{"formula": "Ti2WMn3", "sg": "P4/mmm", "case": "iron substituting for manganese (Fe_Mn) (8-fold site), 8.33% Fe-doped", "xc": "optB86b-vdW", "total magnetization of the cell [Bohr magnetons]": 0.086, "maximum atom-resolved spin moment [Bohr magnetons]": 0.028}
{"formula": "K7TaAs4", "sg": "Pmn21", "case": "neutral potassium monovacancy (V_K) (16-fold site), 24 atoms per supercell", "xc": "DFT-PBEsol", "total magnetization of the cell [Bohr magnetons]": 1, "maximum atom-resolved spin moment [Bohr magnetons]": 0.151}
{"formula": "ordered Pb2CdSe2.5Te0.5", "sg": "P-3m1", "case": "neutral antisite lead on the selenium sublattice (Pb_Se) (site 1 of 3), 36 atoms per supercell", "xc": "DFT (r2SCAN)", "total magnetization of the cell [Bohr magnetons]": 0.000, "maximum atom-resolved spin moment [Bohr magnetons]": 0.000}
{"formula": "Ga2AlB5N8", "sg": "R3m", "case": "carbon substituting for nitrogen (C_N) (site 6 of 8), 3.12% C-doped", "xc": "hybrid DFT (HSE06)", "remark": "doubtful", "total magnetization of the cell [Bohr magnetons]": 1}
{"formula": "Rb2KTlBr4", "sg": "P2/m", "case": "Te substituting for Br (next to 2 K, 3 Rb and 1 Tl), 1 in 16", "xc": "DFT (LDA)", "total magnetization of the cell [Bohr magnetons]": 1.001, "maximum atom-resolved spin moment [Bohr magnetons]": 0.299}
{"formula": "geikielite (magnesium titanate)", "case": "copper substituting for titanium (Cu_Ti), 25% Cu-doped", "xc": "AK13", "total magnetization of the cell [Bohr magnetons]": 1, "maximum atom-resolved spin moment [Bohr magnetons]": 0.454}
{"formula": "BiGaO3", "sg": "Cm", "case": "neutral bismuth monovacancy (V_Bi), 30 atoms per supercell", "xc": "DFT (r2SCAN)", "total magnetization of the cell [Bohr magnetons]": 1, "maximum atom-resolved spin moment [Bohr magnetons]": 0.224}
{"formula": "Hf2WIrO8", "sg": "Cmmm", "case": "neutral hafnium monovacancy (V_Hf), 24 atoms per supercell", "xc": "r2SCAN+D3(BJ)-ATM", "total magnetization of the cell [Bohr magnetons]": 2, "maximum atom-resolved spin moment [Bohr magnetons]": 0.836}
{"formula": "PtPd3Ni4", "sg": "C2/m", "case": "zinc substituting for palladium (Zn_Pd) (next to 8 Ni and 4 Pd), substituted fraction x = 1/12", "xc": "DFT (r2SCAN)", "total magnetization of the cell [Bohr magnetons]": 18.72}
{"formula": "CaGeP2O8", "sg": "C2/c", "case": "neutral phosphorus self-interstitial (P_i), 48 atoms per supercell", "xc": "optB86b-vdW", "total magnetization of the cell [Bohr magnetons]": 1, "maximum atom-resolved spin moment [Bohr magnetons]": 0.385}
{"formula": "Cu3P2O8", "sg": "R3", "case": "arsenic substituting for phosphorus (As_P) (site 1 of 2), substituted fraction x = 1/4", "xc": "TASK", "remark": "not the ground state", "total magnetization of the cell [Bohr magnetons]": 5.993, "maximum atom-resolved spin moment [Bohr magnetons]": 0.679}
{"formula": "Zn2In2S5", "case": "neutral zinc monovacancy (V_Zn) (site 2 of 2) in a sheet, 36 atoms per supercell", "xc": "DFT-PBEsol", "remark": "doubtful: the moment doesn't fit the electron count, so bands are partly filled on this k-mesh", "total magnetization of the cell [Bohr magnetons]": 1.556, "maximum atom-resolved spin moment [Bohr magnetons]": 0.216}
{"formula": "413 MAX phase Ti4AlN3", "case": "calcium substituting for titanium (Ca_Ti) (3-fold site), 3.12% Ca-doped", "xc": "hybrid DFT (HSE06)", "remark": "doubtful", "total magnetization of the cell [Bohr magnetons]": 0.500, "maximum atom-resolved spin moment [Bohr magnetons]": 0.077}
{"formula": "Pd5S2", "sg": "P-1", "case": "Mn substituting for Pd (10-fold site), 1 in 20", "xc": "N12-SX", "total magnetization of the cell [Bohr magnetons]": 4.106, "maximum atom-resolved spin moment [Bohr magnetons]": 4.065}
{"formula": "In6AlPAs6", "sg": "Imm2", "case": "silicon substituting for arsenic (Si_As) (site 3 of 3), substituted fraction x = 1/12", "xc": "DFT (r2SCAN)", "remark": "doubtful", "total magnetization of the cell [Bohr magnetons]": 0.408, "maximum atom-resolved spin moment [Bohr magnetons]": 0.065}
{"formula": "YInGeS4", "sg": "P21", "case": "zirconium substituting for yttrium (Zr_Y), substituted fraction x = 1/4", "xc": "DFT (LDA)", "remark": "doubtful: the moment doesn't fit the electron count, so bands are partly filled on this k-mesh", "total magnetization of the cell [Bohr magnetons]": 0.735, "maximum atom-resolved spin moment [Bohr magnetons]": 0.264}
{"formula": "Föppl-structure lithium peroxide", "case": "tantalum substituting for lithium (Ta_Li) (site 2 of 2), substituted fraction x = 1/16", "xc": "SCAN+rVV10", "remark": "doubtful", "total magnetization of the cell [Bohr magnetons]": 2}
{"formula": "CsLiMgS2", "sg": "C2/m", "case": "neutral cesium monovacancy (V_Cs), 30 atoms per supercell", "xc": "vdW-DF2", "total magnetization of the cell [Bohr magnetons]": 1.001, "maximum atom-resolved spin moment [Bohr magnetons]": 0.083}
{"formula": "FeZrBr6", "sg": "C2/m", "case": "chromium substituting for iron (Cr_Fe), substituted fraction x = 1/4", "xc": "r2SCAN+rVV10", "total magnetization of the cell [Bohr magnetons]": 0.004, "maximum atom-resolved spin moment [Bohr magnetons]": 3.580}
{"formula": "Ga6P2As3Sb", "sg": "Pmm2", "case": "neutral phosphorus monovacancy (V_P), 24 atoms per supercell", "xc": "DFT (r2SCAN)", "remark": "doubtful", "total magnetization of the cell [Bohr magnetons]": 0.111, "maximum atom-resolved spin moment [Bohr magnetons]": 0.012}
{"formula": "Lu2Sn2O7", "sg": "Fd-3m", "case": "Cd substituting for Lu, 1 in 8", "xc": "DFT (r2SCAN)", "remark": "doubtful: the moment doesn't fit the electron count, so bands are partly filled on this k-mesh", "total magnetization of the cell [Bohr magnetons]": 0.706, "maximum atom-resolved spin moment [Bohr magnetons]": 0.056}
{"formula": "α-nickel molybdate", "sg": "C2/m", "case": "titanium substituting for molybdenum (Ti_Mo) (site 1 of 2), substituted fraction x = 1/4", "xc": "DFT-PBEsol", "total magnetization of the cell [Bohr magnetons]": 6, "maximum atom-resolved spin moment [Bohr magnetons]": 1.485}
{"formula": "stannite Cu2ZnGeTe4", "case": "titanium substituting for zinc (Ti_Zn), substituted fraction x = 1/4", "xc": "DFT-PBEsol", "remark": "doubtful: the moment doesn't fit the electron count, so bands are partly filled on this k-mesh", "total magnetization of the cell [Bohr magnetons]": 0.512, "maximum atom-resolved spin moment [Bohr magnetons]": 0.313}
{"formula": "O1-nickel dioxide", "case": "tellurium substituting for nickel (Te_Ni), substituted fraction x = 1/9", "xc": "r2SCAN+rVV10", "total magnetization of the cell [Bohr magnetons]": 2, "maximum atom-resolved spin moment [Bohr magnetons]": 0.349}
{"formula": "pyrochlore indium disilicate", "case": "zinc substituting for indium (Zn_In), substituted fraction x = 1/8", "xc": "DFT (r2SCAN)", "total magnetization of the cell [Bohr magnetons]": 1, "maximum atom-resolved spin moment [Bohr magnetons]": 0.099}
{"formula": "AgCuCdSiS4", "sg": "I-4", "case": "antimony substituting for cadmium (Sb_Cd), substituted fraction x = 1/4", "xc": "PBEsol+SOC", "remark": "doubtful: the moment doesn't fit the electron count, so bands are partly filled on this k-mesh", "total magnetization of the cell [Bohr magnetons]": 0.654, "maximum atom-resolved spin moment [Bohr magnetons]": 0.171, "maximum absolute local orbital moment [Bohr magnetons]": 0.001}
{"formula": "AlPSSe3", "sg": "P1", "case": "antimony substituting for sulfur (Sb_S), substituted fraction x = 1/8", "xc": "DFT (r2SCAN)", "total magnetization of the cell [Bohr magnetons]": 1, "maximum atom-resolved spin moment [Bohr magnetons]": 0.311}
{"formula": "Ba2SrHf2O7", "sg": "I4/mmm", "case": "neutral Ba vacancy, 24-atom cell", "xc": "DFT-PBEsol", "total magnetization of the cell [Bohr magnetons]": 2, "maximum atom-resolved spin moment [Bohr magnetons]": 0.282}
{"formula": "cobalt pyrophosphate (Co2P2O7)", "sg": "P21/c", "case": "neutral oxygen monovacancy (V_O) (site 4 of 4), 44 atoms per supercell", "xc": "r2SCAN+rVV10", "remark": "not the ground state", "total magnetization of the cell [Bohr magnetons]": 24, "maximum atom-resolved spin moment [Bohr magnetons]": 2.675}
{"formula": "zincblende magnesium telluride", "case": "zirconium substituting for magnesium (Zr_Mg), substituted fraction x = 1/16", "xc": "PBEsol+SOC", "total magnetization of the cell [Bohr magnetons]": 1.996, "maximum atom-resolved spin moment [Bohr magnetons]": 1.144, "maximum absolute local orbital moment [Bohr magnetons]": 0.083}
{"formula": "ferroelectric lithium niobate", "case": "tellurium substituting for niobium (Te_Nb), 25% Te-doped", "xc": "SCAN", "remark": "doubtful", "total magnetization of the cell [Bohr magnetons]": 0.920}
{"formula": "Ca3SbBr3", "sg": "Pm-3m", "case": "neutral bromine monovacancy (V_Br), 28 atoms per supercell", "xc": "DFT (LDA)", "remark": "doubtful", "total magnetization of the cell [Bohr magnetons]": 0.000, "maximum atom-resolved spin moment [Bohr magnetons]": 0.000}